DFT results

r2SCAN+rVV10 run on I-42d CuInSe2(110) on I-42d CdSnP2(110) finished: work of separation W_sep = 1.38 J/m², d_min across the interface = 2.23 Å, interfacial dipole shift = 0.05 eV
r2SCAN+rVV10 run on tetragonal InGaSb2(100) [zincblende (110)]/chalcopyrite CuInTe2(110) stack finished: work of separation W_sep = 1.05 J/m², d_min across the interface = 2.53 Å, interfacial dipole shift = -0.18 eV
r2SCAN+rVV10 run on orthorhombic LaYO3(110)/monoclinic As2Te3(100) stack finished: ideal work of separation = 0.62 J/m², minimum atom–atom distance between film and substrate = 1.76 Å, interface dipole potential step ΔV = -1.11 eV
r2SCAN+rVV10 run on cubic TiW(111) [bcc (111)]/D03 LaMg3(111) stack finished: ideal work of separation = 3.09 J/m², minimum atom–atom distance between film and substrate = 2.85 Å, ΔΦ (film relative to the substrate) = 1.12 eV